DFT results

1. cubic Ir1 Sn2 (space group Fm-3m): WC density of states within about 0.2 eV of the Fermi level 0.436 states/eV per atom, mean Fermi velocity 7.584 10⁵ m/s
2. orthorhombic Nb1 W1 (space group Cmme): LDA density of states within about 0.2 eV of the Fermi level 0.638 states/eV per atom
3. (11-20)-oriented rhombohedral Al4 Cu1 Ru1 surface (space group R-3m), 6.1 Å film: vdW-DF2 density of states within about 0.2 eV of the Fermi level 0.638 states/eV per atom
4. rock-salt HfN (space group Fm-3m): r2SCAN+SOC density of states within about 0.2 eV of the Fermi level 0.286 states/eV per atom, mean Fermi velocity 11.22 10⁵ m/s
5. monoclinic Cd1 Ni1 Pt2 (space group C2/m): LDA (VWN) density of states within about 0.2 eV of the Fermi level 0.951 states/eV per atom, mean Fermi velocity 3.430 10⁵ m/s
6. monoclinic Al2 Ga1 (space group C2/m): rSCAN density of states within about 0.2 eV of the Fermi level 0.365 states/eV per atom
7. (010)-oriented orthorhombic ordered W0.5Mo0.5 surface (space group Imma), 4.4 Å film: PBEsol density of states within about 0.2 eV of the Fermi level 1.017 states/eV per atom
8. rhombohedral Mg1 Si1 Te3 (space group R3m), two-dimensional structure, 2 layers: LDA density of states within about 0.2 eV of the Fermi level 0.463 states/eV per atom